Computed values

With PBE, we obtain for a sheet of LiGaCl4 an E_vac − E_CBM of 4.5 eV.
With PBEsol, we obtain for a sheet of Hf3SnS8 an E_vac − E_CBM of 6.4 eV.